| Formula | Case | Theory | Remark | Result |
|---|---|---|---|---|
| bare monoclinic HfO2(001) | etch step ClF3(g) → ClF (near the surface, with no covalent bond to it) + F (on 1 Hf and 1 O) + F (on 2 Hf) (ClF3 breaking its Cl-F bond), 1.06 nm² cell | r2SCAN+rVV10 | not checked against measurements; the surface is metastable, as it has a lower form | reaction energy relative to the separated reactants -2.48 eV |
| heavily carbon-doped InP (F-43m, 1.2×10²¹ dopant atoms/cm³ on 6.25% of the phosphorus sites) | without spin-orbit coupling, r2SCAN+rVV10 cell size and shape kept as before doping, periodically spaced neutral dopants | LAK on r2SCAN geometries | not checked against measurements | hole–dopant coupling strength (RMS matrix element × cell volume, Δk = 0.76 Å⁻¹, 0.25 eV from the VBM) 19 eV Å³ |
| gas-phase dissociation SnCp⁺ → Sn⁺ + Cp | - | ωB97M-V//ωB97X-D3(BJ) | not checked against measurements | fragmentation energy at 0 K 4.27 eV |
| amorphous mixed oxide of indium, gallium and zinc in the atomic proportions 1:1:2 | Zn atom (bonded to 5 O; to 4 O without the defect; 2.44 Å from the defect) at interstitial H (charge -1; as a hydroxyl; nearest metals Zn at 2.4 Å, Zn at 2.5 Å, Zn at 2.6 Å, In at 2.8 Å and Zn at 3.1 Å) | HSE06 on r2SCAN geometries | such values missed their lab check; a learned potential made the glass; it may ionize in a larger cell; metals trap two of the electrons, and in HSE06 such forms are almost never as stable as charge +1 | C_Q (e²qQ/h) of ⁶⁷Zn -19.8 MHz |